Simulation summary

CuIn$_{2}$AsTe$_{2}$ (space group I-4m2, No. 119) (absolute temperature 600 K) was studied in r2SCAN+rVV10, where its 100 × F$_{cubic}$/F$_{harmonic}$ at classical thermal displacements equals 29, its four-phonon percentage of the total scattering rate of heat-carrying phonons equals 28 and its coherences' conductivity κ$_{C}$ as a percentage of total lattice thermal conductivity equals 3.
wurtzite-stannite Li$_{2}$CdGeS$_{4}$ (absolute temperature 600 K) was studied in r²SCAN, where its 100 × F$_{cubic}$/F$_{harmonic}$ at classical thermal displacements equals 30, its four-phonon percentage of the total scattering rate of heat-carrying phonons equals 19 and its coherences' conductivity κ$_{C}$ as a percentage of total lattice thermal conductivity equals 8.
Within r2SCAN+rVV10, BaGd$_{2}$Te$_{4}$ (space group Pnma, No. 62) (absolute temperature 600 K) is found to have a 100 × F$_{cubic}$/F$_{harmonic}$ at classical thermal displacements of 28, a four-phonon percentage of the total scattering rate of heat-carrying phonons of 13 and a coherences' conductivity κ$_{C}$ as a percentage of total lattice thermal conductivity of 23.
SrSi(BO$_{3}$)$_{2}$ (space group R-3, No. 148) (absolute temperature 600 K) was studied in r²SCAN, where its 100 × F$_{cubic}$/F$_{harmonic}$ at classical thermal displacements equals 17, its four-phonon percentage of the total scattering rate of heat-carrying phonons equals 11 and its coherences' conductivity κ$_{C}$ as a percentage of total lattice thermal conductivity equals 10.
Within r2SCAN+rVV10, Ca3Se2S (space group P-3m1) (at 600 K) is found to have a 100 × F$_{cubic}$/F$_{harmonic}$ at classical thermal displacements of 25, a four-phonon percentage of the total scattering rate of heat-carrying phonons of 16 and a coherences' conductivity κ$_{C}$ as a percentage of total lattice thermal conductivity of 5.
Within r²SCAN, CaIn$_{2}$SnO$_{6}$ (space group R3, No. 146) (absolute temperature 600 K) is found to have a 100 × F$_{cubic}$/F$_{harmonic}$ at classical thermal displacements of 22, a four-phonon percentage of the total scattering rate of heat-carrying phonons of 7 and a coherences' conductivity κ$_{C}$ as a percentage of total lattice thermal conductivity of 10.
Within r2SCAN+U, Li2MnSiO4 (space group Pc) (at 300 K) is found to have a 100 × F$_{cubic}$/F$_{harmonic}$ at classical thermal displacements of 17, a four-phonon percentage of the total scattering rate of heat-carrying phonons of 5 and a coherences' conductivity κ$_{C}$ as a percentage of total lattice thermal conductivity of 4.
Within r²SCAN, Li$_{6}$MoN$_{4}$ (space group P4$_{2}$/nmc, No. 137) (absolute temperature 600 K) is found to have a 100 × F$_{cubic}$/F$_{harmonic}$ at classical thermal displacements of 23, a four-phonon percentage of the total scattering rate of heat-carrying phonons of 9 and a coherences' conductivity κ$_{C}$ as a percentage of total lattice thermal conductivity of 18.
TiB (space group Pnma) (at 600 K) was studied in r²SCAN, where its 100 × F$_{cubic}$/F$_{harmonic}$ at classical thermal displacements equals 17, its four-phonon percentage of the total scattering rate of heat-carrying phonons equals 3 and its coherences' conductivity κ$_{C}$ as a percentage of total lattice thermal conductivity equals 1.
Na$_{5}$Tm$_{4}$Si$_{4}$O$_{16}$F (space group I-4, No. 82) (absolute temperature 300 K) was studied in r²SCAN, where its 100 × F$_{cubic}$/F$_{harmonic}$ at classical thermal displacements equals 14, its four-phonon percentage of the total scattering rate of heat-carrying phonons equals 17 and its coherences' conductivity κ$_{C}$ as a percentage of total lattice thermal conductivity equals 28.
Within r²SCAN, Rh$_{2}$(SeO$_{3}$)$_{3}$ (space group P6$_{3}$/m, No. 176) (absolute temperature 300 K) is found to have a 100 × F$_{cubic}$/F$_{harmonic}$ at classical thermal displacements of 16, a four-phonon percentage of the total scattering rate of heat-carrying phonons of 8 and a coherences' conductivity κ$_{C}$ as a percentage of total lattice thermal conductivity of 3.
BaPd(PO$_{4}$)$_{2}$ (space group R-3, No. 148) (absolute temperature 300 K) was studied in r²SCAN, where its 100 × F$_{cubic}$/F$_{harmonic}$ at classical thermal displacements equals 14, its four-phonon percentage of the total scattering rate of heat-carrying phonons equals 10 and its coherences' conductivity κ$_{C}$ as a percentage of total lattice thermal conductivity equals 6.
Within r²SCAN, SrCuScSe$_{2}$S (space group Cmcm, No. 63) (absolute temperature 600 K) is found to have a 100 × F$_{cubic}$/F$_{harmonic}$ at classical thermal displacements of 28, a four-phonon percentage of the total scattering rate of heat-carrying phonons of 18 and a coherences' conductivity κ$_{C}$ as a percentage of total lattice thermal conductivity of 16.
double perovskite Sr$_{2}$LaBiO$_{6}$ (absolute temperature 300 K) was studied in r²SCAN, where its 100 × F$_{cubic}$/F$_{harmonic}$ at classical thermal displacements equals 17, its four-phonon percentage of the total scattering rate of heat-carrying phonons equals 16 and its coherences' conductivity κ$_{C}$ as a percentage of total lattice thermal conductivity equals 22.
MgB$_{2}$O$_{4}$ (space group C2/c, No. 15) (absolute temperature 600 K) was studied in r²SCAN, where its 100 × F$_{cubic}$/F$_{harmonic}$ at classical thermal displacements equals 15, its four-phonon percentage of the total scattering rate of heat-carrying phonons equals 12 and its coherences' conductivity κ$_{C}$ as a percentage of total lattice thermal conductivity equals 10.
Within r2SCAN+U, YBi$_{2}$FeO$_{6}$ (space group R3, No. 146) (absolute temperature 300 K) is found to have a 100 × F$_{cubic}$/F$_{harmonic}$ at classical thermal displacements of 15, a four-phonon percentage of the total scattering rate of heat-carrying phonons of 15 and a coherences' conductivity κ$_{C}$ as a percentage of total lattice thermal conductivity of 31.
Within r²SCAN, walstromite (BaCa$_{2}$Si$_{3}$O$_{9}$) (absolute temperature 600 K) is found to have a 100 × F$_{cubic}$/F$_{harmonic}$ at classical thermal displacements of 20, a four-phonon percentage of the total scattering rate of heat-carrying phonons of 16 and a coherences' conductivity κ$_{C}$ as a percentage of total lattice thermal conductivity of 38.
FeRuO4 (space group P21/c) (at 300 K) was studied in r2SCAN+U, where its 100 × F$_{cubic}$/F$_{harmonic}$ at classical thermal displacements equals 15, its four-phonon percentage of the total scattering rate of heat-carrying phonons equals 4 and its coherences' conductivity κ$_{C}$ as a percentage of total lattice thermal conductivity equals 2.
MgZn$_{2}$TeO$_{6}$ (space group C2/c, No. 15) (absolute temperature 300 K) was studied in r²SCAN, where its 100 × F$_{cubic}$/F$_{harmonic}$ at classical thermal displacements equals 15, its four-phonon percentage of the total scattering rate of heat-carrying phonons equals 4 and its coherences' conductivity κ$_{C}$ as a percentage of total lattice thermal conductivity equals 3.
PtCr2O6 (space group Pnnm) (at 600 K) was studied in r2SCAN+U, where its 100 × F$_{cubic}$/F$_{harmonic}$ at classical thermal displacements equals 18, its four-phonon percentage of the total scattering rate of heat-carrying phonons equals 4 and its coherences' conductivity κ$_{C}$ as a percentage of total lattice thermal conductivity equals 3.
IrSbTe (space group P2$_{1}$3, No. 198) (absolute temperature 600 K) was studied in r²SCAN, where its 100 × F$_{cubic}$/F$_{harmonic}$ at classical thermal displacements equals 17, its four-phonon percentage of the total scattering rate of heat-carrying phonons equals 8 and its coherences' conductivity κ$_{C}$ as a percentage of total lattice thermal conductivity equals 1.
zircon-type YPO$_{4}$ (absolute temperature 600 K) was studied in r²SCAN, where its 100 × F$_{cubic}$/F$_{harmonic}$ at classical thermal displacements equals 18, its four-phonon percentage of the total scattering rate of heat-carrying phonons equals 11 and its coherences' conductivity κ$_{C}$ as a percentage of total lattice thermal conductivity equals 6.
Within r2SCAN+rVV10, Sr$_{5}$P$_{8}$ (space group C2/m, No. 12) (absolute temperature 600 K) is found to have a 100 × F$_{cubic}$/F$_{harmonic}$ at classical thermal displacements of 26, a four-phonon percentage of the total scattering rate of heat-carrying phonons of 15 and a coherences' conductivity κ$_{C}$ as a percentage of total lattice thermal conductivity of 13.
Li$_{3}$AuO$_{3}$ (space group P4$_{2}$/mnm, No. 136) (absolute temperature 300 K) was studied in r²SCAN, where its 100 × F$_{cubic}$/F$_{harmonic}$ at classical thermal displacements equals 19, its four-phonon percentage of the total scattering rate of heat-carrying phonons equals 12 and its coherences' conductivity κ$_{C}$ as a percentage of total lattice thermal conductivity equals 8.